First-principles data

| Formula | Symmetry | Theory | Result |
|---|---|---|---|
| SrMoO4 | Cmcm, orthorhombic | r2SCAN | number of 4d electrons per molybdenum atom in filled states 3.4; Mo 4d-band center vs. VBM (occupied states) -3.32 eV; number of 2p electrons per oxygen atom in filled states 4.8; O 2p-band center vs. VBM (occupied states) -1.60 eV |
| La5Mg4Ga | P4/mmm | r2SCAN | number of 5d electrons per lanthanum atom in filled states 2.6; occupied La 5d band centre relative to EF -1.20 eV; number of 4f electrons per lanthanum atom in filled states 0.1; occupied La 4f band centre relative to EF -0.71 eV; number of 4s electrons per gallium atom in filled states 1.2; occupied Ga 4s band centre relative to EF -5.97 eV |
| Y4Ni2InSi4 | C2/m, monoclinic | r2SCAN | number of 4d electrons per yttrium atom in filled states 2.2; occupied Y 4d band centre relative to EF -2.49 eV; number of 3d electrons per nickel atom in filled states 8.9; occupied Ni 3d band centre relative to EF -2.17 eV; number of 5s electrons per indium atom in filled states 1.1; occupied In 5s band centre relative to EF -6.07 eV |
| LaPt2Si | Cmcm | r2SCAN | number of 5d electrons per lanthanum atom in filled states 2.1; occupied La 5d band centre relative to EF -3.17 eV; number of 4f electrons per lanthanum atom in filled states 0.2; occupied La 4f band centre relative to EF -2.51 eV; number of 5d electrons per platinum atom in filled states 9.0; occupied Pt 5d band centre relative to EF -3.98 eV |
| PbPu(AsO4)2 | C2/m, monoclinic | r2SCAN | number of 5f electrons per plutonium atom in filled states 4.8; Pu 5f-band center vs. VBM (occupied states) -0.96 eV; number of 4s electrons per arsenic atom in filled states 0.5; As 4s-band center vs. VBM (occupied states) -8.93 eV; number of 4p electrons per arsenic atom in filled states 1.2; As 4p-band center vs. VBM (occupied states) -5.29 eV |
| Zr6FeZn5 | Immm | r2SCAN | number of 4d electrons per zirconium atom in filled states 3.4; occupied Zr 4d band centre relative to EF -1.76 eV; number of 3d electrons per iron atom in filled states 6.8; occupied Fe 3d band centre relative to EF -1.81 eV; number of 3d electrons per zinc atom in filled states 9.9; occupied Zn 3d band centre relative to EF -7.27 eV |
| La2Rh3CuP4 | P-4m2, tetragonal | r2SCAN | number of 5d electrons per lanthanum atom in filled states 2.3; occupied La 5d band centre relative to EF -3.11 eV; number of 4f electrons per lanthanum atom in filled states 0.2; occupied La 4f band centre relative to EF -2.05 eV; number of 4d electrons per rhodium atom in filled states 8.3; occupied Rh 4d band centre relative to EF -3.15 eV |
| C6H2O2Br4 | P21/c | r²SCAN+rVV10 | number of 4p electrons per bromine atom in filled states 5.0; Br 4p-band center vs. VBM (occupied states) -3.01 eV |
| K2Na4Be2O5 | P42/mnm, tetragonal | r2SCAN | number of 3p electrons per potassium atom in filled states 5.9; K 3p-band center vs. VBM (occupied states) -12.95 eV; number of 2p electrons per oxygen atom in filled states 5.2; O 2p-band center vs. VBM (occupied states) -1.40 eV |
| BaBi2Ta2O9 | Cmc21, orthorhombic | r2SCAN | number of 5d electrons per tantalum atom in filled states 2.4; Ta 5d-band center vs. VBM (occupied states) -3.59 eV; number of 2p electrons per oxygen atom in filled states 5.0; O 2p-band center vs. VBM (occupied states) -2.20 eV |
| ZnInGaTe3S | P1, triclinic | r²SCAN+rVV10 | number of 3p electrons per sulfur atom in filled states 4.8; S 3p-band center vs. VBM (occupied states) -3.05 eV |
| Y2ScAlN | P4/mmm, tetragonal | r2SCAN | number of 2p electrons per nitrogen atom in filled states 4.2; occupied N 2p band centre relative to EF -4.12 eV |